First-principles data

Mg2CdZnO4 [P-42m, No. 111] by PBEsol+U → Debye temperature (elastic) 390.4 K
ordered OsSi0.75Ge0.25 [R3, No. 146] by DFT (PBEsol) → Debye temperature (elastic) 340.2 K
Rb2Na2ZrS3Se [P1, No. 1] by DFT (PBEsol) → Debye temperature (elastic) 142.3 K
LaAgCdP2 [P3m1, No. 156] by DFT (PBEsol) → Debye temperature (elastic) 292.1 K
Cd2Zn3SSe4 [R3m, No. 160] by HISS → Debye temperature (elastic) 252.3 K
TiZnAl [P-6m2, No. 187] by DFT (PBEsol) → Debye temperature (elastic) 549.7 K
SrCa2Se3 [P-3m1, No. 164] by r2SCAN meta-GGA → Debye temperature (elastic) 313.7 K
LaMn2Sb2 [P-3m1, No. 164] by DFT (PBEsol) → Debye temperature (elastic) 229.3 K
K2AuCoO4 [Pm, No. 6] by SevenNet-0 (machine-learned potential) → Debye temperature (elastic) 201.8 K
MgYCu2 [P4/mmm, No. 123] by DFT (PBEsol) → Debye temperature (elastic) 302.3 K
TlHI2 [I4/mcm, No. 140] by DFT (PBEsol) → Debye temperature (elastic) 112.1 K
BaCaAuAg [F-43m] by DFT (PBEsol) → Debye temperature (elastic) 137.9 K
CsAuZnTe2 [Cmme] by PET-MAD-S 1.6 (machine-learned potential) → Debye temperature (elastic) 113.8 K
Ga2AlP2Sb [Cm, No. 8] by PET-OMAD-S (machine-learned potential) → Debye temperature (elastic) 351.4 K
FrScTe2 [P63/mmc, No. 194] by HSE06 hybrid DFT → Debye temperature (elastic) 173.6 K
Li2Nb2Se3S [P3m1, No. 156] by DFT-LDA → Debye temperature (elastic) 402.9 K